First-principles data

| Formula | System | Theory | Remark | Gibbs energy barrier at 25 °C (largest rise from the reactants or any minimum reached first) [kJ/mol] | Log10 of the Eyring rate per bond in s⁻¹ (25 °C, 1 mol/L of etchant) |
|---|---|---|---|---|---|
| aqueous cleavage of the Si-O bond of Si(OH)3-OAl(OH)3⁻ (a cluster model of a silicate of Al) by water (helped by H3PO4) | microsolvated by 3 extra waters, 1 mol/L etchant, associative route | r2SCAN-D4/SMD//B3LYP-D4 | this method missed its lab check; the metal has fewer neighbors than in many solids, so may react far more easily than its film; the metal may hold too few waters; forms with a further bridge, which can be much lower, were left out | 78.8 | -1.0 |